bare Ru(0001) surface, reaction Ru(C6H6)(chd) → C12H13Ru* + H* (by C-H scission; Ru(C6H6)(chd) = (benzene)(1,3-cyclohexadiene)ruthenium) at a full inhibitor layer of acetylacetone (enol) (bound by Hacac → C5H7O2* + ½ H2; 2.5 per nm²), less one molecule per cell,, in-plane cell area 1.57 nm² / r2SCAN+rVV10 (remark: a spectator ligand has slipped on or left its metal) / net Bader charge of the reacting Ru atom at the TS: 0.08 e / net Bader charge of the reacting C atom at the TS: -0.27 e / net Bader charge of the reacting H atom at the TS: -0.06 e